formula & system & method & remark & interatomic potential at 0.9 Å [eV] & interatomic potential at 1 Å [eV] \\
\hline
isolated system of one neutral antimony atom and one neutral hafnium atom & lowest-lying state found, measured from the free-atom dissociation limit & scalar-relativistic PBE0 & not checked against measurements & 441.1 & 281.0 \\